DFT results

| Crystal | Symmetry | Case | Method | Remark | Electron affinity [eV] | experimental value |
|---|---|---|---|---|---|---|
| ordered BiSbSe1.5Te1.5(010) surface | Cm, monoclinic | 6.3 Å film | PBEsol | - | 4.4 | - |
| GeSc2SeTe3(100) surface | Imm2, orthorhombic | 14.5 Å film | LDA | - | 4.6 | - |
| Al2As3Ga(010) surface | Imm2, orthorhombic | 18.3 Å film | PBE | - | 4.2 | - |
| ordered BiSbS1.5Te1.5 | Cm, monoclinic | two-dimensional structure, 1 layer | HSE06@PBE | - | 4.3 | - |
| N3Sc2Y(010) surface | Immm, orthorhombic | 6.9 Å film | PBE | - | 3.1 | - |
| lithium chloride(10-10) surface | P63mc, hexagonal | 13.6 Å film | LDA | - | 2.2 | - |
| CrSBr | Pmmn | sheet, 2 layers | r²SCAN+rVV10 | - | 5.4 | - |
| boron monoarsenide | P63/mmc, hexagonal | two-dimensional structure, 3 layers | LDA | - | 5.0 | - |
| ordered In0.75Al0.25P(11-20) surface | P3m1, trigonal | 8.1 Å film | HSE06@PBE | - | 3.4 | - |
| AlBN2 | R3m | (11-20) surface, 14.2 Å film | HSE06 | doubtful: the cells may differ in a second way, such as a distortion that only some of them made, so their differences needn't come from the stated change | 2.1 | - |
| ordered Ge0.25Si0.75(11-20) surface | R3m, rhombohedral | 5.9 Å film, hydrogen-capped | BLYP | - | 2.9 | - |
| lonsdaleite (C) | P63/mmc | (0001) surface, 10.4 Å film, hydrogen-capped | PBEsol | - | 0.8 | - |
| Ge2N2O(010) surface | Cmc21, orthorhombic | 8.8 Å film | PBEsol | - | 5.1 | - |
| ordered MoS0.5Se1.5 | P2/m, monoclinic | two-dimensional structure, 2 layers | HSE06@PBE | - | 3.5 | - |
| beta-Ge3N4 | P63/m | (0001) surface, 4.7 Å film | PBE+D3 | - | 5.8 | - |
| BiSb3Se2Te4 | Cm, monoclinic | two-dimensional structure, 2 layers | revPBE+D3(BJ) | - | 4.3 | - |
| ordered Mg0.5Zn0.5Se(10-10) surface | P63mc, hexagonal | 10.8 Å film | LDA | - | 4.1 | - |
| HfTiS2Se2 | Pm | sheet, 3 layers | r²SCAN+rVV10 | - | 5.6 | - |
| ordered Sn0.5Ge0.5O2(100) surface | Pmn21, orthorhombic | 7.7 Å film | HSE06@PBE | - | 6.1 | - |
| ditantalum pentoxide(010) surface | Pmmn, orthorhombic | 13.0 Å film | PBE | - | 4.6 | Ta2O5 (phase not stated): electron affinity 3.3 eV |
| ordered In0.25Al0.75N(11-20) surface | P3m1, trigonal | 4.8 Å film | PBEsol | - | 4.2 | - |
| SnO | Pmn21 | sheet, 2 layers | HSEsol | - | 3.0 | SnO (P4/nmm): electron affinity 3.8 eV (printed film about 4 nm thick, UPS) |
| potassium tetrafluorogallate(100) surface | I-4m2, tetragonal | 14.9 Å film | PBEsol | - | 3.9 | - |
| ordered W0.5Mo0.5O3 | Pm, monoclinic | two-dimensional structure, 1 layer | rev-vdW-DF2 | doubtful | 7.2 | - |